Relaxed structures from a DFT study of Fe on In's site near the interface of amorphous HfO2 on amorphous In3GaZn2O8

They can include metastable forms and reference structures, such as a clean host or a free molecule. Learned potentials proposed many of the starting structures, and made any amorphous part.

A periodic cell (FeGa10Hf40In29O160Zn20, charge -1, net moment 4 μB), relaxed in r2SCAN:
260
Lattice="11 0 0 0 11 0 0 0 26.6804" pbc="T T T"
In 1.733 9.146 0.232
O 4.178 5.677 0.344
O 4.902 0.057 0.539
Fe 9.683 1.467 0.672
O 3.522 8.242 0.742
Ga 0.58 3.832 0.801
O 10.43 5.295 0.906
O 0.538 7.554 1.013
O 0.638 2.001 1.146
Zn 4.979 1.884 1.153
O 6.958 5.278 1.409
Zn 6.933 7.353 1.381
O 7.426 9.687 1.419
O 8.88 7.321 1.571
In 9.616 9.363 1.78
In 4.924 9.504 1.932
O 0.751 10.001 1.926
In 3.75 6.511 2.136
Zn 7.293 0.477 2.192
O 9.326 0.445 2.32
In 1.83 0.821 2.266
Ga 0.689 6.275 2.349
O 1.432 4.487 2.403
In 8.826 5.23 2.355
O 3.533 2.09 2.522
O 6.491 2.291 2.472
Zn 5.885 4.097 2.475
O 5.452 7.595 2.771
O 9.337 3.257 2.872
O 3.156 10.274 3.05
O 2.113 7.078 3.262
Zn 3.033 3.68 3.517
O 4.537 4.981 3.482
O 5.87 10.7 3.496
O 10.464 5.986 3.704
In 1.572 9.016 3.747
Zn 4.32 0.774 3.846
Zn 7.864 2.469 3.916
O 10.266 9.122 3.893
O 0.735 1.501 4.101
In 0.035 3.72 4.09
O 7.852 5.645 4.243
In 10.068 0.224 4.417
In 5.798 6.581 4.698
In 9.231 7.435 4.705
O 8.111 0.709 4.88
O 7.272 8.1 4.969
O 1.916 3.778 5.132
In 6.696 9.99 5.319
O 3.581 1.427 5.439
O 7.098 3.105 5.633
O 9.823 3.802 5.749
O 3.906 6.919 5.75
O 1.887 9.06 5.802
Ga 8.082 4.69 5.876
In 1.61 1.602 6.148
O 4.769 9.77 6.341
O 10.845 0.227 6.431
In 2.681 5.308 6.362
O 6.294 5.462 6.385
O 9.902 8.07 6.567
Ga 3.45 8.473 6.624
Ga 4.271 0.484 6.875
In 7.697 1.474 6.9
Zn 5.523 3.586 6.899
Zn 0.342 9.316 6.928
O 7.525 10.414 7.195
O 5.622 1.595 7.411
O 8.759 5.45 7.48
O 1.017 5.665 7.496
O 3.843 4.19 7.598
In 10.56 4.121 7.74
O 2.723 0.471 7.83
Ga 9.13 7.201 7.944
O 0.872 2.429 7.962
O 9.093 2.367 8.101
Zn 6.518 6.044 8.182
O 3.035 8.15 8.444
In 10.419 0.68 8.527
O 6.386 4.061 8.824
O 7.528 7.667 8.759
O 0.557 9.819 8.843
Zn 1.406 6.781 9.028
In 7.067 9.789 9.11
O 10.378 7.088 9.298
Zn 5.453 1.365 9.417
Zn 2.151 2.113 9.383
In 2.67 10.025 9.432
In 4.396 4.481 9.631
O 4.937 10.444 9.591
O 9.121 10.079 9.727
O 7.306 1.159 9.751
In 8.048 3.346 9.787
O 10.04 4.307 9.831
O 5.371 6.421 9.771
O 4.03 2.474 9.932
O 2.703 5.706 10.207
Ga 10.537 8.853 10.266
O 10.481 1.284 10.504
In 3.787 7.435 10.626
O 2.315 0.572 10.739
O 1.296 7.976 10.729
Ga 9.783 5.975 10.807
In 7.008 7.132 11.051
O 6.606 9.155 11.146
O 1.675 3.066 11.193
O 7.994 5.314 11.188
In 8.62 0.587 11.27
O 9.152 7.724 11.356
In 10.638 3.101 11.642
O 3.496 9.207 11.585
Ga 5.117 10.185 11.575
O 8.523 2.725 11.792
Zn 0.785 0.422 11.854
In 3.569 1.986 11.97
O 4.069 4.132 12.087
In 2.062 4.904 12.084
O 10.838 9.73 12.077
O 10.881 5.308 12.18
O 5.428 0.935 12.252
O 5.266 6.862 12.468
In 1.38 8.373 12.791
Zn 8.087 4.275 12.912
O 8.083 10.717 13.043
In 9.144 8.828 13.137
O 10.799 1.517 13.152
Ga 5.002 5.2 13.223
O 2.266 6.518 13.444
O 2.591 1.012 13.567
O 5.188 9.886 13.666
O 6.409 4.178 13.765
O 1.206 3.922 13.934
O 10.697 7.595 13.935
O 7.679 7.689 14.013
Zn 5.819 8.064 13.955
Hf 6.358 0.439 14.212
O 9.261 4.66 14.395
Hf 0.072 5.673 14.388
Zn 3.374 10.397 14.359
Zn 9.768 0.721 14.691
Hf 1.164 2.059 14.684
O 2.255 8.797 14.708
O 4.327 5.335 14.973
O 5.2 1.959 15.062
O 8.068 0.426 15.404
Hf 3.114 6.983 15.385
O 0.468 10.948 15.379
Zn 8.296 6.727 15.519
O 10.408 2.424 15.669
Hf 5.821 3.92 15.731
O 4.881 7.996 15.663
O 1.517 5.854 15.949
O 2.457 2.409 16.212
O 5.828 10.784 16.168
O 7.491 2.82 16.337
O 10.02 5.997 16.262
O 3.098 10.76 16.309
Hf 9.259 3.906 16.394
O 6.962 5.464 16.354
Hf 1.352 9.754 16.663
Hf 4.334 1.248 16.831
O 7.63 7.957 17.015
Hf 5.799 8.948 17.19
Hf 7.776 0.935 17.319
O 4.678 3.421 17.321
O 2.511 7.847 17.319
O 10.801 8.31 17.371
O 0.1 4.096 17.597
O 9.471 10.691 17.646
Hf 0.625 6.438 17.7
Hf 1.977 3.316 17.905
O 8.607 4.643 18.189
O 5.919 1.286 18.303
O 9.203 2.062 18.277
Hf 7.071 6.019 18.327
Hf 9.023 8.817 18.304
O 5.299 7.389 18.414
O 4.489 9.891 18.535
O 7.213 10.04 18.513
O 1.276 10.667 18.479
O 3.341 1.899 18.67
O 2.172 5.152 18.742
O 0.867 2.124 19.118
Hf 10.461 0.549 19.243
O 5.962 4.83 19.345
Hf 3.576 8.136 19.337
Hf 5.215 3.013 19.43
Hf 10.02 3.649 19.431
O 10.654 5.833 19.505
O 8.347 7.183 19.462
O 1.443 7.677 19.708
O 9.994 9.477 19.971
Hf 5.881 10.713 20.036
Hf 2.476 0.671 20.089
O 6.798 2.42 20.481
Hf 1.499 5.732 20.644
O 3.595 6.586 20.649
O 4.48 1.024 20.731
O 9.808 1.914 20.715
O 8.654 4.473 20.692
O 2.7 9.68 20.702
O 5.088 9.06 20.942
O 0.621 0.152 21.017
O 4.245 3.671 21.125
O 0.434 3.968 21.063
Hf 9.271 6.302 21.126
Hf 0.691 9.04 21.148
O 7.329 10.653 21.377
O 2.254 1.913 21.729
O 0.084 6.934 21.87
Hf 7.475 3.435 21.988
Hf 0.27 2.108 22.141
O 7.976 7.538 22.064
Hf 4.373 5.48 22.196
O 6.375 5.129 22.41
O 2.246 5.577 22.521
Hf 3.882 9.11 22.593
Hf 8.162 9.453 22.618
Hf 4.093 2.148 22.665
O 10.178 9.325 22.713
O 1.936 8.527 22.795
O 8.835 5.302 23.032
O 4.088 0.038 23.132
O 6.152 2.257 23.192
O 8.907 2.516 23.22
O 4.774 7.319 23.245
O 4.031 4.041 23.62
O 0.586 0.629 23.773
Hf 7.241 6.501 23.805
Hf 1.317 6.811 23.799
O 0.391 3.178 23.873
O 7.245 8.565 24.238
O 8.597 10.8 24.216
Hf 9.667 4.144 24.529
Hf 7.512 1.621 24.599
Hf 10.528 10.123 24.591
O 3.186 1.898 24.66
O 3.784 9.148 24.827
O 6.115 0.125 24.944
O 10.913 5.827 24.866
O 2.79 6.281 25.012
O 5.74 5.796 25.052
O 0.574 8.399 25.188
Hf 4.069 0.103 25.26
O 7.829 3.504 25.261
Hf 1.101 1.8 25.444
O 8.417 6.175 25.463
Hf 3.699 4.25 25.581
Hf 4.466 7.337 25.588
Hf 7.319 9.812 26.003
O 10.678 0.359 26.153
O 10.284 2.992 26.165
O 1.939 3.634 26.233
O 9.291 9.027 26.171
O 2.26 0.117 26.303
Zn 6.655 4.57 26.317
Hf 10.04 7.035 26.319
O 5.149 3.171 26.444
O 7.992 0.927 26.567
O 6.041 8.269 26.561

A periodic cell (FeGa10Hf40In29O160Zn20, net moment 5 μB), relaxed in r2SCAN:
260
Lattice="11 0 0 0 11 0 0 0 26.6804" pbc="T T T"
O 4.323 5.735 0.322
In 1.734 9.225 0.263
O 5.026 0.032 0.531
O 3.486 8.253 0.727
Fe 9.701 1.594 0.766
Ga 0.745 4.016 0.769
O 10.449 5.347 0.881
Zn 4.996 1.886 1.112
O 0.424 7.731 1.106
O 6.99 5.29 1.414
Zn 6.894 7.353 1.414
O 7.446 9.722 1.451
O 8.84 7.342 1.574
In 9.612 9.387 1.776
O 0.492 2.529 1.87
O 0.71 10.152 1.905
In 1.825 0.935 2.049
O 1.889 5.002 1.987
In 4.874 9.51 1.959
In 3.649 6.494 2.106
Zn 7.266 0.494 2.224
O 9.317 0.482 2.345
In 8.864 5.239 2.347
O 3.519 2.151 2.439
Ga 0.728 6.431 2.412
O 6.396 2.28 2.503
Zn 5.905 4.122 2.454
O 5.386 7.6 2.75
O 9.136 3.232 2.861
O 3.125 10.392 2.946
Zn 2.994 3.796 3.308
O 2.115 7.307 3.299
O 4.574 5.015 3.464
O 5.801 10.727 3.508
O 10.482 5.949 3.66
In 1.539 9.217 3.712
Zn 4.244 0.847 3.827
O 10.233 9.108 3.873
Zn 7.733 2.467 3.961
In 10.957 3.379 3.982
O 0.717 1.266 4.23
O 7.866 5.636 4.248
In 9.952 0.155 4.457
In 5.76 6.58 4.667
In 9.213 7.39 4.662
O 1.821 3.925 4.807
O 8.016 0.697 4.891
O 7.26 8.107 4.872
In 6.631 9.963 5.296
O 3.496 1.355 5.476
O 7.042 3.101 5.682
O 9.795 3.679 5.677
O 3.827 6.91 5.673
O 1.837 9.277 5.761
Ga 8.083 4.658 5.862
In 1.536 1.192 6.22
In 2.594 5.264 6.216
O 4.734 9.718 6.312
O 6.297 5.508 6.37
O 10.654 0.07 6.486
O 9.882 7.946 6.544
Ga 3.353 8.468 6.528
Ga 4.251 0.42 6.891
In 7.634 1.435 6.933
Zn 5.486 3.593 6.873
Zn 0.293 9.194 6.958
O 7.459 10.367 7.181
O 5.566 1.572 7.405
O 3.804 4.226 7.5
O 8.791 5.328 7.467
O 1.006 5.55 7.472
In 10.569 3.996 7.676
O 2.721 0.313 7.883
O 0.846 2.27 7.92
Ga 9.133 7.069 7.937
O 9.065 2.326 8.087
Zn 6.366 6.064 8.177
O 2.856 8.097 8.27
In 10.313 0.588 8.549
O 7.523 7.576 8.745
O 6.321 4.078 8.804
O 0.49 9.768 8.841
Zn 1.466 6.739 8.968
In 7.02 9.7 9.083
Zn 2.127 1.947 9.349
O 10.405 7.03 9.281
Zn 5.408 1.319 9.412
In 2.633 9.808 9.505
In 4.301 4.467 9.552
O 4.959 10.384 9.585
O 7.274 1.183 9.707
In 8.006 3.353 9.75
O 9.052 10.031 9.719
O 10.039 4.244 9.798
O 5.269 6.431 9.822
O 3.979 2.447 9.884
O 2.641 5.655 10.232
Ga 10.507 8.804 10.245
O 10.429 1.204 10.511
O 2.309 0.459 10.73
O 1.335 8.031 10.696
Ga 9.794 5.911 10.776
In 7.006 7.075 10.994
In 3.756 7.207 11.092
In 8.531 0.559 11.249
O 1.648 2.966 11.189
O 7.997 5.264 11.162
O 6.644 9.107 11.164
O 9.16 7.665 11.331
In 10.6 3.034 11.587
O 3.541 9.163 11.602
Ga 5.145 10.136 11.558
Zn 0.761 0.388 11.84
O 8.488 2.691 11.764
In 3.556 1.924 11.929
O 4.053 4.08 12.088
In 2.026 4.796 12.106
O 10.802 9.696 12.07
O 5.428 0.894 12.233
O 10.865 5.245 12.175
O 5.389 6.773 12.536
In 1.348 8.356 12.78
Zn 8.047 4.218 12.895
O 8.076 10.704 13.049
In 9.131 8.797 13.101
O 10.813 1.507 13.15
O 2.579 6.597 13.19
Ga 4.983 5.11 13.257
O 2.603 0.995 13.567
O 5.209 9.859 13.682
O 6.396 4.102 13.797
O 10.714 7.512 13.873
O 1.223 3.931 13.958
Zn 5.867 8.05 13.985
O 7.721 7.704 14.073
Hf 6.359 0.425 14.219
Zn 3.379 10.372 14.335
O 9.197 4.599 14.407
Hf 10.975 5.597 14.375
Zn 9.772 0.713 14.672
Hf 1.176 2.034 14.685
O 2.24 8.775 14.676
O 4.311 5.301 14.995
O 5.195 1.933 15.093
Hf 3.136 6.995 15.344
O 8.075 0.443 15.404
O 0.476 10.941 15.383
Zn 8.284 6.714 15.568
O 10.423 2.424 15.661
O 4.896 7.979 15.677
Hf 5.809 3.902 15.769
O 1.487 5.917 15.834
O 2.455 2.374 16.226
O 5.855 10.77 16.187
O 10 5.959 16.255
O 3.113 10.722 16.294
O 7.476 2.811 16.38
Hf 9.252 3.866 16.421
O 6.938 5.459 16.381
Hf 1.362 9.742 16.671
Hf 4.337 1.209 16.85
O 7.642 7.948 17.05
Hf 5.813 8.94 17.205
Hf 7.785 0.923 17.325
O 4.646 3.412 17.347
O 2.505 7.831 17.291
O 10.802 8.294 17.379
O 0.14 4.112 17.586
Hf 0.648 6.423 17.655
O 9.479 10.689 17.666
Hf 2.022 3.317 17.909
O 9.239 2.083 18.247
O 8.627 4.654 18.207
O 5.937 1.281 18.322
Hf 7.076 6.022 18.349
Hf 9.041 8.812 18.336
O 5.308 7.393 18.434
O 4.493 9.905 18.533
O 7.225 10.033 18.531
O 1.286 10.673 18.48
O 3.356 1.881 18.681
O 2.188 5.182 18.719
O 0.891 2.142 19.127
Hf 10.482 0.567 19.234
O 5.974 4.821 19.348
Hf 5.231 3.005 19.445
Hf 10.051 3.678 19.425
Hf 3.601 8.151 19.364
O 10.684 5.87 19.502
O 8.349 7.19 19.492
O 1.486 7.719 19.742
O 10.008 9.485 20.004
Hf 5.899 10.711 20.042
Hf 2.493 0.68 20.1
O 6.822 2.44 20.503
Hf 1.53 5.774 20.639
O 4.509 1.041 20.738
O 9.817 1.946 20.704
O 8.705 4.5 20.715
O 3.623 6.58 20.655
O 2.717 9.711 20.737
O 5.087 9.05 20.925
O 0.627 0.184 21.018
O 0.475 3.993 21.049
O 4.269 3.689 21.14
Hf 9.303 6.336 21.134
Hf 0.706 9.07 21.185
O 7.333 10.662 21.398
O 2.284 1.921 21.736
O 0.107 6.974 21.883
Hf 7.503 3.473 21.992
Hf 0.293 2.149 22.097
O 8.034 7.592 22.095
Hf 4.397 5.494 22.215
O 6.411 5.184 22.391
O 2.262 5.623 22.535
Hf 3.903 9.141 22.598
Hf 4.14 2.154 22.659
Hf 8.196 9.506 22.66
O 1.959 8.564 22.826
O 10.216 9.376 22.797
O 4.198 0.042 23.136
O 8.87 5.334 23.069
O 6.195 2.335 23.236
O 8.931 2.574 23.256
O 4.775 7.363 23.27
O 4.043 4.055 23.634
O 0.581 0.657 23.755
O 0.434 3.238 23.837
Hf 7.272 6.556 23.804
Hf 1.348 6.855 23.819
O 7.249 8.629 24.26
O 8.614 10.878 24.259
Hf 7.546 1.697 24.645
O 3.195 1.851 24.578
Hf 9.718 4.194 24.558
Hf 10.513 10.197 24.673
O 10.942 5.882 24.904
O 3.756 9.204 24.867
O 6.146 0.207 24.969
O 5.764 5.811 25.007
O 2.803 6.301 25.05
O 0.594 8.478 25.236
Hf 4.118 0.131 25.278
Hf 1.154 1.869 25.299
O 7.961 3.54 25.385
O 8.421 6.252 25.474
Hf 3.792 4.31 25.599
Hf 4.492 7.377 25.588
Hf 7.298 9.87 26.055
O 10.816 0.5 26.249
O 10.498 3.008 26.208
O 9.295 9.118 26.198
O 2.087 3.521 26.274
Zn 6.702 4.643 26.31
O 5.224 3.16 26.386
Hf 10.035 7.082 26.356
O 2.35 0.293 26.49
O 8.061 1.004 26.618
O 6.047 8.302 26.576

A periodic cell (FeGa10Hf40In29O160Zn20, charge -2, net moment 3 μB), relaxed in r2SCAN:
260
Lattice="11 0 0 0 11 0 0 0 26.6804" pbc="T T T"
O 4.326 5.72 0.316
In 1.728 9.251 0.27
O 5.039 0.017 0.503
O 3.487 8.26 0.72
Ga 0.79 4.045 0.752
O 10.463 5.351 0.874
Fe 9.752 1.748 0.975
Zn 4.969 1.883 1.082
O 0.448 7.726 1.092
O 6.981 5.312 1.421
Zn 6.921 7.403 1.43
O 7.418 9.643 1.458
O 8.873 7.335 1.586
In 9.611 9.41 1.783
O 0.716 10.154 1.921
Zn 7.281 0.527 2.025
O 0.564 2.646 1.96
O 1.928 5.049 1.971
In 4.878 9.525 1.971
In 1.789 0.952 2.096
In 3.659 6.506 2.099
In 8.868 5.222 2.325
O 9.274 0.444 2.414
O 3.51 2.161 2.413
Ga 0.743 6.452 2.418
O 6.358 2.281 2.486
Zn 5.907 4.13 2.465
O 9.116 3.204 2.842
O 5.388 7.61 2.757
O 3.133 10.406 2.969
Zn 2.976 3.804 3.297
O 2.13 7.318 3.319
O 4.565 5.021 3.473
O 5.832 10.744 3.488
O 10.51 5.897 3.657
Zn 4.297 0.889 3.784
In 1.57 9.227 3.771
Zn 7.712 2.383 3.927
O 10.272 9.082 3.887
In 10.942 3.418 3.977
O 0.72 1.263 4.221
O 7.881 5.636 4.229
In 9.961 0.133 4.475
In 5.765 6.581 4.664
In 9.231 7.378 4.654
O 8.034 0.687 4.944
O 1.835 3.862 4.85
O 7.27 8.092 4.909
In 6.65 9.968 5.28
O 3.532 1.393 5.435
O 7.043 3.08 5.653
O 9.796 3.693 5.689
Ga 8.078 4.642 5.831
O 3.866 6.888 5.754
O 1.877 9.17 5.84
In 1.557 1.361 6.188
In 2.604 5.246 6.22
O 6.294 5.466 6.344
O 4.749 9.718 6.337
O 10.715 0.108 6.505
O 9.888 7.977 6.541
Ga 3.409 8.438 6.614
Ga 4.258 0.439 6.838
Zn 5.479 3.575 6.83
In 7.641 1.438 6.939
Zn 0.297 9.226 6.956
O 7.458 10.365 7.199
O 5.57 1.57 7.414
O 8.763 5.363 7.449
O 3.794 4.172 7.499
O 0.999 5.578 7.457
In 10.54 4.034 7.686
O 2.723 0.399 7.833
O 0.847 2.34 7.937
Ga 9.116 7.11 7.92
O 9.063 2.333 8.109
Zn 6.463 6.025 8.141
O 2.992 8.103 8.441
In 10.34 0.607 8.554
O 6.348 4.045 8.79
O 7.523 7.597 8.752
O 0.532 9.761 8.87
Zn 1.385 6.705 8.984
In 7.033 9.721 9.098
O 10.369 7.04 9.277
Zn 5.405 1.319 9.405
Zn 2.106 2.069 9.383
In 2.645 9.978 9.436
In 4.344 4.449 9.532
O 4.908 10.398 9.609
O 7.267 1.151 9.736
O 5.329 6.394 9.746
O 9.082 10.037 9.734
In 8.012 3.338 9.773
O 10.027 4.264 9.813
O 3.991 2.453 9.912
O 2.674 5.641 10.181
Ga 10.52 8.797 10.266
O 10.441 1.235 10.518
In 3.733 7.391 10.606
O 2.294 0.531 10.742
O 1.286 7.896 10.736
Ga 9.777 5.929 10.79
In 6.978 7.08 11.023
O 6.591 9.109 11.144
O 1.644 3.022 11.187
O 7.981 5.275 11.177
In 8.558 0.562 11.262
O 9.142 7.678 11.341
In 10.607 3.063 11.628
O 3.474 9.157 11.603
Ga 5.097 10.138 11.581
O 8.492 2.697 11.788
Zn 0.754 0.389 11.852
In 3.553 1.956 11.958
O 4.034 4.086 12.113
In 2.042 4.864 12.074
O 10.831 9.685 12.068
O 5.412 0.898 12.249
O 10.863 5.267 12.178
O 5.259 6.819 12.462
In 1.382 8.343 12.787
Zn 8.085 4.251 12.915
O 8.064 10.684 13.043
In 9.133 8.793 13.118
O 10.796 1.498 13.16
Ga 4.983 5.16 13.221
O 2.253 6.481 13.448
O 2.592 0.994 13.574
O 5.184 9.854 13.668
O 6.405 4.159 13.767
O 1.206 3.898 13.94
O 10.691 7.567 13.929
Zn 5.811 8.024 13.943
O 7.675 7.674 14.025
Hf 6.352 0.414 14.21
O 9.259 4.638 14.401
Hf 0.076 5.649 14.386
Zn 3.37 10.375 14.355
Zn 9.77 0.706 14.692
Hf 1.169 2.04 14.69
O 2.253 8.774 14.706
O 4.33 5.318 14.981
O 5.211 1.945 15.07
O 8.066 0.425 15.401
Hf 3.111 6.963 15.385
O 0.467 10.929 15.382
Zn 8.309 6.716 15.524
O 10.415 2.409 15.681
Hf 5.829 3.912 15.737
O 4.883 7.975 15.663
O 1.521 5.832 15.953
O 2.458 2.401 16.22
O 5.829 10.768 16.167
O 7.501 2.816 16.349
O 10.028 5.983 16.261
O 3.1 10.754 16.303
Hf 9.27 3.896 16.404
O 6.97 5.456 16.358
Hf 1.361 9.74 16.667
Hf 4.343 1.237 16.837
O 7.643 7.946 17.023
Hf 5.805 8.932 17.183
Hf 7.788 0.931 17.321
O 4.685 3.409 17.323
O 2.504 7.835 17.314
O 10.803 8.303 17.383
O 0.113 4.096 17.607
Hf 0.636 6.432 17.707
O 9.478 10.688 17.653
Hf 1.995 3.321 17.912
O 8.621 4.644 18.2
O 5.943 1.282 18.311
O 9.214 2.063 18.283
Hf 7.085 6.021 18.33
Hf 9.031 8.812 18.322
O 5.307 7.386 18.415
O 4.492 9.889 18.52
O 7.219 10.028 18.505
O 1.284 10.669 18.472
O 3.357 1.896 18.671
O 2.182 5.163 18.747
O 0.882 2.125 19.121
Hf 10.475 0.552 19.241
O 5.97 4.829 19.326
Hf 5.243 3.01 19.446
Hf 10.031 3.659 19.441
Hf 3.591 8.136 19.356
O 10.666 5.849 19.515
O 8.353 7.184 19.478
O 1.464 7.692 19.73
O 10.002 9.484 19.985
Hf 5.892 10.689 20.029
Hf 2.496 0.67 20.083
O 6.818 2.454 20.52
O 4.513 1.026 20.717
O 9.821 1.924 20.724
O 8.685 4.482 20.719
Hf 1.518 5.754 20.661
O 3.617 6.578 20.657
O 2.712 9.689 20.712
O 5.085 9.032 20.911
O 0.637 0.164 21.004
O 0.47 3.979 21.046
O 4.268 3.685 21.128
Hf 9.289 6.314 21.148
Hf 0.693 9.059 21.184
O 7.34 10.637 21.361
O 2.291 1.914 21.709
O 0.095 6.953 21.886
Hf 7.506 3.455 22.039
Hf 0.308 2.121 22.111
O 8.028 7.576 22.086
Hf 4.397 5.485 22.217
O 6.407 5.171 22.393
O 2.26 5.619 22.542
Hf 3.894 9.118 22.586
Hf 8.201 9.499 22.65
Hf 4.148 2.137 22.655
O 1.951 8.545 22.804
O 10.215 9.369 22.763
O 4.163 0.02 23.099
O 8.861 5.308 23.081
O 6.186 2.324 23.254
O 8.921 2.559 23.298
O 4.777 7.348 23.262
O 4.034 4.042 23.619
O 0.595 0.648 23.717
O 0.439 3.226 23.827
Hf 7.274 6.548 23.816
Hf 1.341 6.851 23.837
O 7.264 8.612 24.241
O 8.607 10.872 24.233
O 3.21 1.83 24.555
Hf 9.73 4.155 24.588
Hf 7.528 1.658 24.718
Hf 10.504 10.206 24.686
O 3.739 9.18 24.843
O 6.116 0.144 24.892
O 10.931 5.874 24.898
O 5.757 5.786 24.995
O 2.797 6.283 25.048
O 0.594 8.469 25.226
Hf 4.111 0.106 25.259
Hf 1.143 1.836 25.308
O 7.982 3.512 25.438
O 8.414 6.247 25.486
Hf 3.814 4.292 25.59
Hf 4.488 7.366 25.593
Hf 7.293 9.863 26.052
O 10.835 0.475 26.179
O 10.564 3.023 26.215
O 9.287 9.101 26.193
O 5.254 3.134 26.342
O 2.131 3.489 26.282
Zn 6.72 4.649 26.319
Hf 10.038 7.087 26.361
O 2.372 0.3 26.496
O 6.045 8.266 26.544
O 7.924 0.882 26.62
